DFT results

rev-vdW-DF2 predicts that Pt(CH<sub>3</sub>)<sub>2</sub>(CO)<sub>2</sub> on the Si-terminated PtSi(011) surface (axes b < a < c) with a precoverage of 5.7 I per nm² (slab cell with a surface area of 1.58 nm²) (remark: the surface itself rearranges) has a longest Pt-C bond length within the adsorbate of 2.10 Å and a C-O bond length within the adsorbate of 1.15 Å.